First-principles data

Within DFT-r2SCAN, a neutral Nb vacancy (3-fold site) in TaNb2VC3 (R3m) (28-atom cell) is found to have a density of states within about 0.4 eV of the Fermi energy of 0.440 states/eV per atom.
Within DFT (LDA), the (11-20) face of Zr2InC MAX phase (film thickness 6.7 Å) is found to have a WF of 3.5 eV.
NaCrSe2 (R-3m) was studied in DFT-r2SCAN, where its cell length a equals 3.761 angstrom and its cell parameter along the c axis equals 20.30 angstrom. As measured, it has a = 3.729, c = 20.48 Å (rhombohedral).
Within DFT-PBE, HfZrGeSiO8 (I-4) is found to have an atomic volume of 10 Å3/atom.